Simulation summary

the gas-phase reaction Al(iPr)3 → AlH(iPr)2 + propene was studied in r2SCAN-D4//PBE0-D3(BJ) (remark: the same calculation in ωB97M-V missed its lab check; the saddle lies below the separated products), where its enthalpy of activation, ΔH‡, at T = 298 K for one step equals 95.8 kJ/mol.
Within r2SCAN-D4//PBE0-D3(BJ), the gas-phase reaction RhCp(CO)2 + NH3 → Rh(NH2)(CO)2 + CpH (remark: not checked against measurements; the saddle lies below the separated products; the barrier from the reactants' complex may be much higher) is found to have an enthalpy of activation, ΔH‡, at T = 298 K for a single step, with separated reactants as the zero of enthalpy of 108.2 kJ/mol.
Within CCSD(T)//ωB97M-V, the gas-phase reaction TaH5 + NH3 → TaH4(NH2) + H2 (remark: not checked against measurements; the reactants first form a complex; the barrier from the reactants' complex may be much higher) is found to have an enthalpy of activation, ΔH‡, at T = 298 K for a single step, with separated reactants as the zero of enthalpy of -36.6 kJ/mol.
Within r2SCAN-D4//ωB97X-D3(BJ), the gas-phase reaction Hf(CH3)2Cp2 + Si(OH)(OSiH3)3 → Hf(CH3)Cp2(OH) + Si(CH3)(OSiH3)3 (second reactant: a molecular model of a lone silanol; surface modeled: silica) (remark: not checked against measurements) is found to have a singlet TS enthalpy relative to isolated reactants (T = 298 K) of 54.8 kJ/mol.